Formula  Symmetry  System  Theory  Remark  Result
Co2Fe19Ta19Zr2Sr8Sb21S8  P3m1  -  DFT-r2SCAN  the magnetic order is undecided  magnetic moment per atom 0.00 μB/atom
SnPb7Cs8O12  R3  temperature: 300  Boltzmann equation in PET-MAD, on a structure that the potential relaxed and DFT didn't  -  orientationally averaged κ_ph at room temperature from the BTE with MLIP force constants 0.81 W/(m·K); lattice thermal conductivity along the most conductive direction at room temperature from the Boltzmann transport equation with a machine-learned potential 0.82 W/(m·K); min. principal κ_L (300 K, BTE, MLIP) 0.81 W/(m·K); anisotropy factor κ_lat(max)/κ_lat(min) at room temperature from the BTE with MLIP force constants 1.01; isotopically pure mean κ_L at room temperature (MLIP, BTE) 0.81 W/(m·K); average phonon linewidth as a percentage of frequency at room temperature from a BTE calculation with a machine learning potential (MLP) 6.33 %
FeF4  I41md  -  DFT-HSE06  -  mean atomic volume 12.8 Å^3/atom
calcium-ferrite-type CaGa2O4  Pnma  no spin  DFT-r2SCAN  -  ΔE_f -2.44 eV/atom
NaNi2O4  Imma  -  r2SCAN+U  without scattering by spins  κ_L along a at room temperature (BTE, r2SCAN+U) 10.34 W/(m·K); b-axis κ_L at room temperature from the phonon BTE with r2SCAN+U 5.93 W/(m·K); phonon thermal conductivity in the c direction at room temperature from the BTE with r2SCAN+U force constants 6.65 W/(m·K); largest eigenvalue of κ_lat (r2SCAN+U, phonon BTE, T = 300 K) 10.34 W/(m·K); average κ_L at room temperature without isotope scattering (r2SCAN+U, phonon BTE) 7.69 W/(m·K)
ScGd3O6  Cmc21  -  DFT-HSE06  -  calculated band gap E_g 5.23 eV
RuLiP  P4/nmm  -  DFT-PBEsol  -  magnetic moment per atom 0.00 μB/atom
UInBa2S6  P21/c  -  DFT-HSE06  -  calculated minimum direct band gap 2.27 eV